compound & system & functional & remark & C_Q(¹¹⁵In) [MHz] \\
\hline
amorphous InGaZnO4 (a-InGaZnO4) & In atom (bonded to 5 O; 3.25 Å from the defect) at interstitial H (charge -1; as a hydroxyl; nearest metals Ga at 2.4 Å, In at 2.6 Å, Ga at 2.7 Å, Zn at 2.8 Å and In at 3.3 Å) & LAK on r2SCAN geometries & such values missed their lab check, which had only other elements; a learned potential made the glass; it may ionize in a larger cell; metals trap two of the electrons, and in HSE06 such forms are almost never as stable as charge +1 & 139 \\